Computed values

| compound | symmetry | theory | result |
|---|---|---|---|
| Hf8ThSe18 | R-3m | r2SCAN+rVV10 | density 7.24 g/cm³; energy above competing phases 36 meV/atom; cohesive energy 5.58 eV/atom |
| LaSr3P3 | R3c | r2SCAN+rVV10 | density 4.24 g/cm³; energy above competing phases -36 meV/atom; cohesive energy 4.42 eV/atom |
| Hg2SbAs2P | P21 | r2SCAN meta-GGA | density 6.88 g/cm³; energy above competing phases 58 meV/atom; cohesive energy 2.04 eV/atom |
| AlPtTm4 | F-43m | r2SCAN meta-GGA | density 10.09 g/cm³; energy above competing phases -14 meV/atom; states at Fermi level 0.86 per eV per atom |
| W3Ta2Ge2Si8 | P4/nmm | r2SCAN+rVV10 | density 10.11 g/cm³; energy above competing phases 54 meV/atom; cohesive energy 6.21 eV/atom; states at Fermi level 0.16 per eV per atom |
| LiNaGeP2 | P2/m | r2SCAN meta-GGA | density 2.78 g/cm³; energy above competing phases 37 meV/atom; cohesive energy 3.10 eV/atom |
| Tl4Ge8S3 | R-3m | r2SCAN+rVV10 | density 6.39 g/cm³; energy above competing phases 38 meV/atom; cohesive energy 3.60 eV/atom |
| PtNi9 | I4/mmm | r2SCAN meta-GGA | density 10.38 g/cm³; energy above competing phases 178 meV/atom; cohesive energy 4.59 eV/atom; states at Fermi level 1.39 per eV per atom |